Computed values

r²SCAN gives monoclinic SnWMoTe₆ (Cm) (remark: doubtful: it includes the strain energy of another functional's geometry) an enthalpy of formation of -0.04 eV per atom.
HSE06 gives tetragonal La₂Ag (I4/mmm) (remark: doubtful: it includes the strain energy of another functional's geometry) an enthalpy of formation of -0.14 eV per atom.
PBEsol predicts that monoclinic Ta₃MoAs₄ (C2) has an enthalpy of formation of -0.51 eV per atom.
r²SCAN predicts that CrCoNi3 (Cm) (remark: doubtful: the cells may be in different spin or electronic states, so their differences needn't come from the stated change) has an enthalpy of formation of 0.11 eV per atom.